With DFT-LDA, we obtain for beta-SnTe (remark: doubtful) a longitudinal sound velocity vl (polycrystalline) of 3.818 km/s, a S-wave velocity of the polycrystalline material of 2.257 km/s and an elastic Debye temperature θD of 237.5 K. In experiments on it, the longitudinal speed of sound is 3250 m/s (ultrasonic pulse echo), the transverse speed of sound is 1750 m/s (ultrasonic pulse echo) and the Debye temperature is 150 K (rock salt, 300 K). Calculations on Mo1 Na1 O1 S1(11-20) (No. 160) (6.1 Å thick) with AM05 (remark: doubtful: the gap is so narrow that the bands may be crossed or inverted) yield a calculated lowest direct band-gap energy E_dir of 0.374 eV. Calculations on a (0 1 0)-oriented surface of indium gallium nitride InGa2N3 (No. 44) (15.0 Å thick) with rev-vdW-DF2 yield a conduction band minimum below the vacuum level of 5.36 eV. With DFT-LDA, we obtain for the calcium magnesium oxide CaMgO4 (No. 14) (remark: doubtful: it includes the strain energy of another functional's geometry) an enthalpy of formation of -2.13 eV per atom. With r2SCAN meta-GGA, we obtain for the Sn-Ag-In compound Sn3Ag4In5 (No. 8) a N(E) within ~0.4 eV of EF of 0.366 states/eV per atom. With DFT (PBE), we obtain for Al5GaPAs2Sb3 (Pm) an average distance d_avg from Ga to the 4 nearest atoms of 2.540 angstrom and an average distance d_avg from Al to the 4 nearest atoms of 2.584 angstrom. With DFT (PBEsol), we obtain for a (1 1 0)-oriented surface of ruthenium cobalt silicide Ru2Co3Si5 (No. 123) (8.1 Å thick) a WF of 4.80 eV. With PET-OMAD-S (machine-learned potential), we obtain for In4Sb2AsP (P-42m) a bulk modulus B0 of 48 GPa. With DFT (PBEsol), we obtain for As1 Cd1 Ge1 P1(11-20) (No. 160) (4.1 Å thick) an E_surf of 0.40 J m-2. With DFT (PBEsol), we obtain for the (100) surface of HPbOBr (Pnma) (7.3 Å film) a conduction band minimum below the vacuum level of 3.66 eV. With rSCAN, we obtain for Hf1 N4 Si2 (No. 74) a calculated largest Eg near the Fermi energy of 1.095 eV and a calculated energy of the lowest unoccupied state relative to the highest occupied state of 1.095 eV. Calculations on SrPbHfTiO6 (Pmmm) with WC (remark: doubtful: it includes the strain energy of another functional's geometry) yield an enthalpy of formation of -3.00 eV per atom. Calculations on neutral Bi on the S site (BiS) in palladium bismuth sulfide Pd3Bi2S2 (No. 166) (28-site supercell) with DFT (PBEsol) yield a N(E) within ~0.4 eV of EF of 0.389 states/eV per atom. With r²SCAN+rVV10, we obtain for eskolaite (Cr2O3) a highest spin magnetic moment among all atomic sites of 2.742 μ_B. Measurements on Cr2O3 (R-3c) find an ordered moment of 2.8 μB (corundum, for Cr, neutron diffraction). With PET-OMat-S+D3(BJ) (machine-learned potential), we obtain for Bi2 In1 S6 Sb1 (No. 8) a bulk modulus B0 of 30 GPa. Calculations on ordered Na0.75Li0.25Cl (No. 215) with r²SCAN+D3(BJ) yield an atomic volume of 26.4 Å^3/atom. With DFT (PBE), we obtain for a (11-20)-oriented surface of Ag-Al compound AgAl (No. 187) (5.8 Å thick) a N(E) within ~0.2 eV of EF of 0.317 states/eV per atom. Calculations on ordered Ge0.5Si0.5C(11-20) (No. 160) (7.9 Å thick) with AM05 yield a WF of 4.58 eV. With DFT (PBEsol), we obtain for Cd3 S1 Se1 Te2 Zn1 (No. 8) a longitudinal sound velocity vl (polycrystalline) of 3.610 km/s, a S-wave velocity of the polycrystalline material of 1.741 km/s and an elastic Debye temperature θD of 190.8 K. Calculations on a (10-10)-oriented surface of Ta-W compound TaW2 (No. 164) (15.8 Å thick) with revPBE yield a calculated band gap Eg of 0.00 eV. Calculations on fcc Cu(1 1 0) (3.9 Å thick) with DFT (PBE) yield a mean nearest-neighbour distance of 2.480 angstrom, a slab thickness between the outermost nuclei of 2.448 angstrom and a minimum interatomic distance of 2.448 angstrom. With DFT (PBEsol), we obtain for ordered Hf0.5Ti0.5O2(0 0 1) (No. 12) (7.2 Å thick) a mean nearest-neighbour distance of 1.916 angstrom, a slab thickness between the outermost nuclei of 7.119 angstrom and a minimum interatomic distance of 1.844 angstrom. Calculations on a sheet of Sb2SSeTe (Pm) (1 layer) with PBE+D3(BJ) yield an energy of cleavage of 0.39 J m-2. Calculations on the scandium copper aluminum oxide ScCu2AlO4 (No. 12) with DFT (PBE) yield a calculated largest Eg near the Fermi energy of 2.033 eV and a calculated energy of the lowest unoccupied state relative to the highest occupied state of 2.033 eV. With PET-OMAD-S (machine-learned potential), we obtain for Zn replacing Si (ZnSi) in tungsten silicide WSi2 (No. 71) (1-in-18 doping, with -0.5% equibiaxial strain parallel to (100)) a substitution energy E_sub of 1.05 eV. With DFT (PBEsol), we obtain for a neutral vacant Ca site (VCa) in C15 CaPd2 (24-site supercell, μ_Pd at the Pd-rich limit) a defect formation enthalpy ΔHf of 0.29 eV. With DFT (PBE), we obtain for a nanosheet of S5 Se1 W3 (No. 8) (2L) an effective mass of electrons of 0.31 m₀. Calculations on the (11-20) surface of TlGaPAs (R3m) (8.3 Å film) with PBE+D3(BJ) yield an IP of 5.02 eV. With DFT-LDA, we obtain for Cs1 Hg1 S3 Sb1 (No. 36) a density of 5.576 g cm⁻³, a mean nearest-neighbour distance of 2.629 angstrom, a lattice parameter along the a axis of 4.060 angstrom, a unit-cell edge length b of 14.80 angstrom, a lattice parameter c of 10.93 angstrom and an average distance d_avg from S to the 3 nearest atoms of 2.641 angstrom. Calculations on the titanium niobium nitride Ti2NbN3 (No. 71) with MACE-MPA-0 (machine-learned potential) (remark: without LO-TO splitting) yield a highest optical phonon frequency at Γ of 522 cm-1. Calculations on chalcopyrite AgGaSe2 with PET-MAD-S 1.6 (machine-learned potential) yield an enthalpy of formation of -0.54 eV per atom. Experimentally, AgGaSe2 (I-42d) has a formation enthalpy of -239.4 kJ/mol (298 K, EMF). Calculations on neutral Cu on the Lu site (CuLu) in Lu-Cu compound LuCu5 (No. 216) (24-site supercell, μ_Lu at the Lu-rich limit) with PW91 (remark: doubtful: it includes the strain energy of another functional's geometry) yield a defect formation enthalpy ΔHf of 2.37 eV.